a-InZnO (In:Zn = 5:1), In atom (bonded to 5 O at 2.11 to 2.21 Å), melt-quench model no. 7, without defects / r2SCAN with semicore states (remark: such values missed their lab check, which had only other elements; a learned potential made the glass) / quadrupole coupling C_Q of ¹¹⁵In -135 MHz
amorphous In-Ga oxide (In:Ga = 1:2), O atom (bonded to 1 In and 2 Ga; 2.43 Å from the defect) at an O vacancy holding two H (charge +2; as one H on metal and a hydroxyl; the missing O was bonded to 1 In and 2 Ga; nearest metals Ga at 1.9 Å, In at 2.2 Å, Ga at 2.5 Å, Ga at 2.8 Å and Ga at 3.6 Å) / DFT-r2SCAN (remark: not checked against measurements; a learned potential made the glass; without the cell's charged background, about 0.2 eV higher per unit of positive charge; with the core hole its sign may differ) / initial-state O 1s binding-energy shift (relative to its element's mean in the defect-free film) -0.63 eV / initial-state O 1s binding-energy shift (relative to the same atom without the defect) -0.14 eV
a-InZnO (In:Zn = 1:3), O atom (bonded to 1 In and 3 Zn; 3.25 Å from the defect) at an O vacancy (charge +2; the missing O was bonded to 1 In and 3 Zn; nearest metals Zn at 2.3 Å, Zn at 2.3 Å, Zn at 2.5 Å, In at 2.5 Å and Zn at 3.1 Å) / DFT-r2SCAN (remark: not checked against measurements; a learned potential made the glass; includes a lasting rearrangement of the glass; without the cell's charged background, about 0.2 eV higher per unit of positive charge; with the core hole its sign may differ) / initial-state O 1s binding-energy shift (relative to its element's mean in the defect-free film) -0.02 eV / initial-state O 1s binding-energy shift (relative to the same atom without the defect) 0.02 eV
single Ta adatom on the bare W termination of WC(0001) / r2SCAN+rVV10 (remark: this method missed its lab check on barriers) / hopping diffusion barrier in the easiest direction 0.424 eV
hydroxylated anatase TiO2(001), with 4.7 terminal OH per nm², surface Ti atom (bonded to 5 O, and to N of the adsorbate; 1.5 Å below the adsorbate-free surface's top heavy atom) beside intact adsorbed pyridine, coverage 0.78 per nm² / PBEsol ΔSCF on r2SCAN+rVV10 geometries (remark: the real surface's full reconstruction is left out; its calibration, in a metal, may not carry over; less sure for a transition metal in a compound) / core-level Ti 2p3/2 binding energy (from the vacuum level of the adsorbate-free surface, calibrated to one measured line) 462.98 eV
CuAu-type In<sub>0.5</sub>Ga<sub>0.5</sub>As, Ca<sub>i</sub>, ordered alloy, lowest-energy configuration along the migration path / DFT-HSE06 (remark: a rival form or path lies close; not checked against measurements) / relaxation volume (charge +2, Fermi level at the valence band top) 27.1 Å³ / relaxation volume (charge +2, Fermi level at the conduction band bottom) 60.4 Å³
MeCp-precovered Ir(111) (1.9 ligands/nm²) with adsorbed CH<sub>2</sub>, 1.61 nm² of surface per periodic cell / rev-vdW-DF2 (remark: this method missed its lab check on clean surfaces; an adsorbed state may be short-lived) / formation energy (against CH4(g) and H2(g)) 0.76 eV
zinc-blende GaAs (space group F-43m), Si on Ga's site next to a vacancy of As, charge +1, spin 1/2, about Cs symmetry, nucleus: Si with 3 As at 2.39 Å, part of the defect and with the most spin / r2SCAN on HSE06 geometries (remark: this charge is never the stable one) / net spin on the atom (in its Voronoi cell) 0.425 electrons
five-coordinate site of ScF<sub>3</sub>(100), ligand transfer F* + AlCl(CH3)2 → Cl* + AlF(CH3)2, which hands Cl to a top Sc atom (originally bonded to 5 F; already with 1 Cl in place of as many F), simulation cell with a 1.62 nm² cross-section parallel to the surface / RPBE//r2SCAN+rVV10 (remark: r2SCAN+rVV10 missed its lab check on barriers; a higher saddle may lie on the way; a lower path may exist; other bonds change too; the saddle covers only part of the step; the saddle may be that of another motion) / activation barrier (from the adsorbed state) 1.65 eV / transition-state energy (relative to the separated reactants) 0.55 eV / reverse barrier (from the adsorbed products) 0.03 eV
a-InZnO (In:Zn = 2:1), O atom (of those within 4 Å) whose 1s level changes most at an O vacancy holding two H (charge 0) / LAK on r2SCAN geometries (remark: such values missed their lab check; a learned potential made the glass; some sites aren't minima in HSE06; some sites include a lasting rearrangement of the glass) / size of the quadrupole coupling C_Q of ¹⁷O (mean over 8 sites) 3.10 MHz / size of the quadrupole coupling C_Q of ¹⁷O (lowest of 8 sites) 1.67 MHz / size of the quadrupole coupling C_Q of ¹⁷O (highest of 8 sites) 4.95 MHz / scatter (1σ) of the size of the quadrupole coupling C_Q of ¹⁷O (over 8 sites) 1.22 MHz
the gas-phase dissociative ionization e⁻ + ScH(iPr)2 → Sc(iPr)2 + H⁺ + 2 e⁻ / ωB97M-V//ωB97X-D3(BJ) (remark: not checked against measurements) / thermochemical threshold energy at 0 K 16.79 eV
bare Cu(100) slab, C atom (in C2H5Zn; bonded to 3 H and C) of the adsorbed product of the step ZnEt2 → ZnEt* + Et*, surface coverage 0.99 nm⁻² / RPBE ΔSCF on r2SCAN+rVV10 geometries (remark: not checked against measurements; the product may have lower forms) / core-level C 1s binding-energy shift (relative to C bonded to 3 H and C in gaseous ZnEt2, after adding the adsorbate-free surface's work function) -1.48 eV
the reaction Mo(CH2CHCH2)Cp(CO)2* → Mo(CH2CHCH2)(CO)2* + (Cp)* on Mo(110) precovered with 9.1 NH per nm², 1.75 nm² cell / optB88-vdW//rev-vdW-DF2 (remark: the same calculation in rev-vdW-DF2 missed its lab check on clean surfaces' barriers; the layer has a lower arrangement that the search missed; the layer rearranges into a higher form than its reference, and a lower one may exist; a lower path may have been missed; DFT didn't follow the whole path) / activation barrier from the adsorbed reactant 2.82 eV / energy of the transition state relative to the gas-phase reactant 0.13 eV
theta-Al<sub>2</sub>O<sub>3</sub>, Mn<sub>i</sub>, most stable configuration on the diffusion path / DFT-r2SCAN (remark: the supercell may bias an open shell's anisotropy; not checked against measurements) / lowest principal value of the elastic dipole (positive if it expands the crystal) (charge +2, Fermi level at the valence band top) 6.7 eV / middle principal value of the elastic dipole (positive if it expands the crystal) (charge +2, Fermi level at the valence band top) 20.9 eV / highest principal value of the elastic dipole (positive if it expands the crystal) (charge +2, Fermi level at the valence band top) 34.2 eV
reaction HCOOH* → HCO* + OH* on Ru(0001) precovered with 1.3 cod per nm², 1.59 nm² cell, cod: 1,5-cyclooctadiene / optB88-vdW//rev-vdW-DF2 (remark: the same calculation in rev-vdW-DF2 missed its lab check on clean surfaces' barriers; the clean surface's cell may differ in width) / energy of the transition state less that on the clean surface, both relative to the gas 0.05 eV
a-In–Ga–Zn–O with cation ratio In:Ga:Zn = 1:4:1, Ga atom (bonded to 4 O; 3.30 Å from the defect) at interstitial H (charge -1; as a hydroxyl; nearest metals Ga at 2.4 Å, In at 2.4 Å, Ga at 2.5 Å, Zn at 2.6 Å and Ga at 2.7 Å) / DFT-r2SCAN (remark: not checked against measurements; a learned potential made the glass; metals trap two of the electrons, and in HSE06 such forms are almost never as stable as charge +1; without the cell's charged background, about 0.2 eV higher per unit of positive charge; with the core hole its sign may differ) / initial-state Ga 1s binding-energy shift (relative to its element's mean in the defect-free film) 0.23 eV / initial-state Ga 1s binding-energy shift (relative to the same atom without the defect) 0.03 eV
interstitial C near the interface of nitrided SiO2 on 4H-SiC(11-20), 0.9 Å into the 4H-SiC from interface 2, bonded to 1 C + 2 Si at charge +2, bonded to 4 Si at charge -2, Fermi level at the VBM of 4H-SiC, against graphite / DFT-r2SCAN (remark: one site in one model; the defect moves or rebonds away from this site; not converged with the cell's size; not checked against measurements) / formation energy (charge -1) 6.82 eV / formation energy (charge -2) 8.39 eV
a-GeS<sub>2</sub>, reaction Ge-S + NH3 → Ge-NH2 + H-S of one molecule with one Ge-S bond, one representative site, d(Ge–S) = 2.23 Å, ∠Ge–S–Ge = 109°, attacked Ge bound to 4 S, leaving S to 2 Ge / rev-vdW-DF2 on r2SCAN+rVV10 geometries (remark: the same calculation in r2SCAN+rVV10 missed its lab check on reaction energies; a learned potential made the glass; other bonds change too) / reaction energy (from the free gas and the empty glass, negative if favourable) 0.49 eV
adlayer of MoCp on Si-terminated Mo5Si3(110), 1.68 nm² of surface per periodic cell / rev-vdW-DF2 (remark: not checked against measurements; a forced packing, past saturation) / mean formation energy per adsorbate (6.0 per nm², against Mo(s), CH4(g) and H2(g)) 6.54 eV
the aqueous conversion of [Ce(C5H7O2)(H2O)6]³⁺ (square antiprismatic, singlet, ligand bound by 2 carbonyl O) to [Ce(C5H7O2)(H2O)7]³⁺ (capped square antiprismatic, singlet, ligand bound by 2 carbonyl O), balanced by liquid water; ligand, in any protonation state: acetylacetonate / LC-ωPBE-D3(BJ)/SMD//B3LYP-D4 with no outer waters (remark: not checked against measurements) / standard Gibbs energy change at 25 °C 8.2 kJ/mol
diamond cubic Si (space group Fd-3m), Se on Si's site next to interstitial Ni, in its lowest form at each charge / DFT-HSE06 / relaxation volume (charge +2, Fermi level at the valence band top) 10.8 Å³ / relaxation volume (charge +2, Fermi level at the conduction band bottom) 5.1 Å³ / slope of the formation energy with tensile biaxial strain in the (001) plane (charge +2, Fermi level at the valence band top, minimum over orientations) -94 meV/% / slope of the formation energy with tensile biaxial strain in the (001) plane (charge +2, Fermi level at the valence band top, maximum over orientations) -62 meV/% / slope of the formation energy with tensile strain under uniaxial stress along [110] (charge +2, Fermi level at the valence band top, minimum over orientations) -53 meV/% / slope of the formation energy with tensile strain under uniaxial stress along [110] (charge +2, Fermi level at the valence band top, maximum over orientations) -21 meV/%
monoclinic O<sub>2</sub>Zr, (Mg<sub>Zr</sub> + V<sub>O</sub>) complex, charge +1, spin 1/2, on the O site with 3 Zr at a mean 2.09 Å, about C1 symmetry, nucleus: Zr with 7 O at 2.09 to 2.34 Å, 3.9 Å from the atom with the most spin / DFT-HSE06 (remark: this charge is never the stable one; the isotropic part is numerically unsure by about 3 MHz; the isotropic part lacks core polarization) / principal ⁹¹Zr hyperfine value (smallest in size) 0.99 MHz / principal ⁹¹Zr hyperfine value (middle in size) 1.14 MHz / principal ⁹¹Zr hyperfine value (largest in size) 1.31 MHz
(2H)_O in low-density a-InGaZnO<sub>4</sub> (density 5.53 g/cm³), mean value over the sites / r2SCAN + transition-state theory (remark: a learned potential made the glass; not checked against measurements) / log10 of the lowest-barrier hop's rate per second (charge 0, from two H on metals to H2, at 100 °C) -3.4 / log10 of the lowest-barrier hop's rate per second (charge 0, from two H on metals to H2, at 250 °C) 1.4 / log10 of the lowest-barrier hop's rate per second (charge 0, from two H on metals to H2, at 400 °C) 4.1
β-Si<sub>3</sub>N<sub>4</sub>(0001) with NH<sub>2</sub> and NH coverages of 6.0 and 6.0 nm⁻², etch step (*N)2(*NH)ZrF + HF(g) + H2O(g) → (*N)2ZrF2···*NH2 + H2O(g) (HF adding across the Zr-N back bond (to *NH), with H2O as the proton's relay; Zr in place of the reacting Si atom; the site also has a dative bond to *NH), computational cell spanning 1.50 nm² in the surface plane / transition-state theory on HSE06-D3(BJ)//r2SCAN+rVV10 with a ωB97M-V cluster correction (remark: r2SCAN+rVV10 missed its lab check on barriers; a proton is already shared or passed in the adsorbed state) / log10 of the rate constant of crossing the barrier in s⁻¹ (from the adsorbed state, 25 °C) 3.9 / log10 of the rate constant of crossing the barrier in s⁻¹ (from the adsorbed state, 250 °C) 7.4 / log10 of the rate constant of crossing the barrier in s⁻¹ (from the adsorbed state, 600 °C) 9.3
amorphous In-Ga oxide (In:Ga = 2:1), Ga atom (with a share of the trapped electrons; neighbours O at 1.90, 1.91, 2.07 and 2.12 Å; nearest metal Ga at 2.60 Å; 1.85 Å from the defect) at an O vacancy holding one H (charge -1; as H on metal; the missing O was bonded to 1 In and 2 Ga; nearest metals Ga at 1.8 Å, Ga at 2.0 Å, In at 2.4 Å, Ga at 2.8 Å and In at 3.1 Å) / DFT-r2SCAN (remark: a learned potential made the glass; it may ionize in a larger cell; metals trap two of the electrons, and in HSE06 such forms are almost never as stable as charge +1) / gain of s electrons in the atom's sphere (relative to the same atom without the defect) 0.09
diamond-cubic Ge (space group Fd-3m), (C<sub>Ge</sub> + In<sub>Ge</sub>) complex, defect charge -1, lattice constants taken from experiment / DFT-r2SCAN / Bader charge of Ge (mean over 3 atoms 2.6 Å from the defect's centre) 0.37 e / Bader charge of Ge (mean over 3 atoms 3.3 Å from the defect's centre) -0.13 e / Bader charge of Ge (mean over 5 atoms 4.0 Å from the defect's centre) -0.02 e / Bader charge of Ge (mean over 5 atoms 4.3 Å from the defect's centre) -0.01 e / Bader charge of Ge (mean over 3 atoms 4.7 Å from the defect's centre) -0.02 e
amorphous SiO<sub>2</sub> surface at a coverage of 4.1 F atoms per nm², Cl atom (bonded to Al; one of 3 alike) of intact adsorbed AlCl3, surface coverage 0.69 nm⁻² / r2SCAN on r2SCAN+rVV10 geometries (remark: one small patch, and a learned potential made the glass; the surface is metastable, as it has a lower form) / Bader charge of Cl (ground state) -0.79 e / Bader charge of Cl (with the core hole, counting its charge) 0.03 e / adsorbate's gain of Bader electrons with the core hole (which overstates the charge transfer) 0.06 / range of the initial-state Cl 2p3/2 shifts over the like atoms (highest less lowest) 0.16 eV
sphalerite SeZn, C<sub>Zn</sub>, uncharged / DFT-HSE06 (remark: from a small supercell, whose images affect the defect strongly) / on-site force constant of C (in any direction) 6.4 eV/Å²
wurtzite BeO, V<sub>Be</sub>, spin-polarized, total moment 1 μB at charge state -1 and 0 μB at charge state -2 / HISS (remark: this method missed its lab check) / transition level above valence band (-1/-2) 2.93 eV / transition level below conduction band (-1/-2) 7.91 eV
cubic AsB (space group F-43m), Ba<sub>B</sub> / DD-RSH-CAM (remark: this method missed its lab check on levels) / zero phonon line (hole capture at charge -1) 0.95 eV / relaxation energy (hole capture at charge -1) 0.17 eV / mean phonon energy (hole capture at charge -1) 38 meV / lower bound on the Huang Rhys factor (hole capture at charge -1) 4.5 / classical barrier to nonradiative capture (hole capture at charge -1) 0.89 eV / emission peak if radiative (hole capture at charge -1) 0.78 eV
near-interface hydrogen interstitial in a-HfO<sub>2</sub>/ML-WSe<sub>2</sub>, site in a-HfO<sub>2</sub> at 5.3 Å from interface no. 1, bound to 1 O in the +1 state and to 3 Hf in the -1 state / r2SCAN+rVV10 (remark: one site in one model; its depth differs with its charge; the same calculation in HSE06 missed its lab check) / effective correlation energy U (charge 0) -3.06 eV
SiH<sub>3</sub>Cl* → SiH<sub>2</sub>Cl* + H* step on Si-terminated CoSi<sub>2</sub>(111) at a CH<sub>2</sub>CHCH<sub>2</sub> precoverage of 6.3 nm⁻², 1.12 nm² of surface per periodic cell / RPBE//rev-vdW-DF2 (remark: not checked against measurements; the surface itself rearranges; the layer rearranges into a higher form than its reference, and a lower one may exist; the search may have missed a lower arrangement of the layer) / reaction energy (each species adsorbed separately) 1.20 eV